Simulation summary

We ran HISS on a substitutional fluorine impurity (F_O) in amorphous InGaZnO4 (at an O site originally bonded to Ga at 1.84 Å, Ga at 1.88 Å, Zn at 2.03 Å) (remark: a learned potential made the glass; not checked against measurements; one site in one model) and found that its O vacancy filling energy relative to ½F2 (q = 0 empty, q = +1 filled, E_F at the CBM, negative if exothermic) is -4.14 eV and its O vacancy filling energy relative to ½F2 (q = +2 empty, q = +1 filled, E_F at the CBM, negative if exothermic) is -5.00 eV.